Simulation summary

- YScCSe (11-20) surface [R3m], slab thickness = 7.1 Å: GW (G0W0@r2SCAN) calculated band-gap energy 2.11 eV
- CaMg5Sn6 [C2/m]: r2SCAN meta-GGA electronic density of states near the Fermi level (within about 0.4 eV) 0.391 states/eV per atom